Calculated properties

gas-phase conversion of In(CH<sub>3</sub>)<sub>3</sub> to In(CH<sub>3</sub>)<sub>2</sub>Br via protonolysis by HBr with release of CH<sub>4</sub> | ωB97M-V//ωB97X-D3(BJ) | reaction enthalpy at 298 K: -178.2 kJ/mol | Gibbs energy of reaction at 100 °C and 1 bar: -171.6 kJ/mol | Gibbs energy of reaction at 200 °C and 1 bar: -169.8 kJ/mol | Gibbs energy of reaction at 300 °C and 1 bar: -167.8 kJ/mol | Gibbs energy of reaction at 400 °C and 1 bar: -165.7 kJ/mol
the gas-phase ligand exchange WH2(O)Cl2 + SiH4 → WH3(O)Cl + SiH3Cl | ωB97M-V//ωB97X-D3(BJ) (remark: not checked against measurements) | reaction enthalpy at 298 K: 10.7 kJ/mol | Gibbs energy of reaction at 100 °C and 1 bar: 4.6 kJ/mol | Gibbs energy of reaction at 200 °C and 1 bar: 2.9 kJ/mol | Gibbs energy of reaction at 300 °C and 1 bar: 1.2 kJ/mol | Gibbs energy of reaction at 400 °C and 1 bar: -0.5 kJ/mol
the gas-phase ligand exchange RuOF4 + SiH2Cl2 → RuH(O)F3 + SiHCl2F | ωB97M-V//ωB97X-D3(BJ) (remark: not checked against measurements; a species has a lower, rearranged form) | reaction enthalpy at 298 K: -186.5 kJ/mol | Gibbs energy of reaction at 100 °C and 1 bar: -194.0 kJ/mol | Gibbs energy of reaction at 200 °C and 1 bar: -196.1 kJ/mol | Gibbs energy of reaction at 300 °C and 1 bar: -198.1 kJ/mol | Gibbs energy of reaction at 400 °C and 1 bar: -200.1 kJ/mol
the gas-phase ligand exchange MoHCl3 + AlH3 → MoH2Cl2 + AlH2Cl | CCSD(T)//ωB97X-D3(BJ) (remark: not checked against measurements) | reaction enthalpy at 298 K: -18.3 kJ/mol
gas-phase proton-transfer reaction RhCl3 + PH3 → Rh(PH2)Cl2 + HCl | r²SCAN-D4//ωB97X-D3(BJ) (remark: the same calculation in ωB97M-V missed its lab check on transition metals' reaction enthalpies; a ground state's spin is unsure) | reaction enthalpy at 298 K: -85.8 kJ/mol
gas-phase formation of PtClF(CO)2 and SiClF3 from PtCl2(CO)2 and SiF4 via ligand exchange | PBE0-D3(BJ)//ωB97X-D3(BJ) (remark: not checked against measurements) | reaction enthalpy at 298 K: 118.4 kJ/mol
gas-phase conversion of Si(CH<sub>3</sub>)<sub>4</sub> to SiI(CH<sub>3</sub>)<sub>3</sub> via protonolysis by HI with release of CH<sub>4</sub> | PBE0-D3(BJ)//ωB97X-D3(BJ) | reaction enthalpy at 298 K: -101.4 kJ/mol
gas-phase conversion of SiH<sub>2</sub>I<sub>2</sub> to SiHI<sub>2</sub>OCH(CH<sub>3</sub>)<sub>2</sub> via protonolysis by CH<sub>3</sub>CH(CH<sub>3</sub>)OH with release of H<sub>2</sub> | CCSD(T)//ωB97X-D3(BJ) | reaction enthalpy at 298 K: -106.5 kJ/mol
gas-phase conversion of Nb(CH<sub>3</sub>O)<sub>5</sub> to Nb(NH<sub>2</sub>NH)(CH<sub>3</sub>O)<sub>4</sub> via protonolysis by N<sub>2</sub>H<sub>4</sub> with release of CH<sub>3</sub>OH | r²SCAN-D4//ωB97X-D3(BJ) (remark: the same calculation in ωB97M-V missed its lab check on transition metals' reaction enthalpies) | reaction enthalpy at 298 K: 27.4 kJ/mol
gas-phase abstraction Rh(EtCp)(cod) + OH → Rh(cyclo[C(CH2CH2)CHCHCHCH])(cod) + H2O, cod: 1,5-cyclooctadiene | r²SCAN-D4//ωB97X-D3(BJ) (remark: the same calculation in ωB97M-V missed its lab check on transition metals' reaction enthalpies) | reaction enthalpy at 298 K: -75.8 kJ/mol
gas-phase conversion of TaBr<sub>5</sub> to Ta(PH<sub>2</sub>)Br<sub>4</sub> via protonolysis by PH<sub>3</sub> with release of HBr | CCSD(T)//ωB97X-D3(BJ) (remark: the same calculation in ωB97M-V missed its lab check on transition metals' reaction enthalpies) | reaction enthalpy at 298 K: 75.5 kJ/mol
gas-phase abstraction Cu(Me-amd) + Cl → Cu(CH<sub>3</sub>NC(CH<sub>2</sub>)NCH<sub>3</sub>) + HCl, Me-amd: N,N'-dimethylacetamidinate | CCSD(T)//ωB97X-D3(BJ) (remark: the same calculation in ωB97M-V missed its lab check on transition metals' reaction enthalpies) | reaction enthalpy at 298 K: -24.6 kJ/mol
the gas-phase protolysis GeCl4 + HN(CH3)2 → GeCl3N(CH3)2 + HCl | ωB97M-V//ωB97X-D3(BJ) | reaction enthalpy at 298 K: 28.1 kJ/mol | Gibbs energy of reaction at 100 °C and 1 bar: 31.2 kJ/mol | Gibbs energy of reaction at 200 °C and 1 bar: 32.4 kJ/mol | Gibbs energy of reaction at 300 °C and 1 bar: 33.4 kJ/mol | Gibbs energy of reaction at 400 °C and 1 bar: 34.4 kJ/mol
gas-phase reaction CH2CCHNH2 → CH2CCH + NH2 | rev-vdW-DF2//PBE0-D3(BJ) (remark: not checked against measurements) | reaction enthalpy at 298 K: 334.4 kJ/mol
the gas-phase oxidative addition MoI4 + N2H4 → Mo(NH2)2I4 | ωB97M-V//ωB97X-D3(BJ) (remark: this method missed its lab check on transition metals' reaction enthalpies) | reaction enthalpy at 298 K: -25.2 kJ/mol | Gibbs energy of reaction at 100 °C and 1 bar: 36.4 kJ/mol | Gibbs energy of reaction at 200 °C and 1 bar: 52.2 kJ/mol | Gibbs energy of reaction at 300 °C and 1 bar: 67.5 kJ/mol | Gibbs energy of reaction at 400 °C and 1 bar: 82.4 kJ/mol
gas-phase conversion of In(CH<sub>3</sub>)<sub>2</sub>Cl to In(CH<sub>3</sub>)Cl<sub>2</sub> via protonolysis by HCl with release of CH<sub>4</sub> | r²SCAN-D4//ωB97X-D3(BJ) | reaction enthalpy at 298 K: -135.0 kJ/mol
bimolecular gas-phase insertion step SiCl<sub>2</sub> + CrO<sub>2</sub>Cl<sub>2</sub> → CrO<sub>2</sub>(SiCl<sub>3</sub>)Cl | PBE0-D3(BJ)//ωB97X-D3(BJ) (remark: the same calculation in ωB97M-V missed its lab check on transition metals' reaction enthalpies; a species has a lower, rearranged form) | reaction enthalpy at 298 K: -192.5 kJ/mol
gas-phase conversion of Hf(CH<sub>3</sub>O)<sub>2</sub>(OH)<sub>2</sub> to Hf(CH<sub>3</sub>O)(OH)<sub>3</sub> via protonolysis by H<sub>2</sub>O with release of CH<sub>3</sub>OH | PBE0-D3(BJ)//ωB97X-D3(BJ) (remark: the same calculation in ωB97M-V missed its lab check on transition metals' reaction enthalpies) | reaction enthalpy at 298 K: 9.7 kJ/mol
vapour-phase ligand metathesis Ru(CH<sub>2</sub>CHCH<sub>2</sub>)<sub>2</sub>(1,5-C8H12) + SiH<sub>2</sub>Cl<sub>2</sub> → Ru(CH<sub>2</sub>CHCH<sub>2</sub>)Cl(1,5-C8H12) + SiH<sub>2</sub>ClCH<sub>2</sub>CHCH<sub>2</sub>, cod: 1,5-cyclooctadiene | r²SCAN-D4//ωB97X-D3(BJ) (remark: not checked against measurements) | reaction enthalpy at 298 K: 70.9 kJ/mol
the gas-phase protolysis WOF4 + HBr → WOBrF3 + HF | r²SCAN-D4//ωB97X-D3(BJ) (remark: the same calculation in ωB97M-V missed its lab check on transition metals' reaction enthalpies) | reaction enthalpy at 298 K: 31.4 kJ/mol
metathesis reaction W(CH<sub>3</sub>)<sub>6</sub> + Zn(C<sub>2</sub>H<sub>5</sub>)<sub>2</sub> → W(C<sub>2</sub>H<sub>5</sub>)(CH<sub>3</sub>)<sub>5</sub> + Zn(C<sub>2</sub>H<sub>5</sub>)(CH<sub>3</sub>) in the gas phase | PBE0-D3(BJ)//ωB97X-D3(BJ) (remark: not checked against measurements) | reaction enthalpy at 298 K: -14.1 kJ/mol
gas-phase conversion of SiBr(OH)<sub>3</sub> to Si(OH)<sub>4</sub> via protonolysis by H<sub>2</sub>O with release of HBr | PBE0-D3(BJ)//ωB97X-D3(BJ) | reaction enthalpy at 298 K: -16.0 kJ/mol
gas-phase conversion of Sc(N(CH<sub>3</sub>)<sub>2</sub>)3 to Sc(N(CH<sub>3</sub>)<sub>2</sub>)2(SiH<sub>3</sub>) by SiH<sub>4</sub> with elimination of HN(CH<sub>3</sub>)<sub>2</sub> | PBE0-D3(BJ)//ωB97X-D3(BJ) (remark: not checked against measurements) | reaction enthalpy at 298 K: 79.7 kJ/mol
gas-phase abstraction step [Ru(cymene)(chd)] + OH → [Ru(cyclo[C(CH(CH<sub>2</sub>)(CH<sub>3</sub>))CHCHC(CH<sub>3</sub>)CHCH])(chd)] + H<sub>2</sub>O, chd: 1,3-cyclohexadiene, cymene: p-cymene | PBE0-D3(BJ)//ωB97X-D3(BJ) (remark: the same calculation in ωB97M-V missed its lab check on transition metals' reaction enthalpies) | reaction enthalpy at 298 K: -69.9 kJ/mol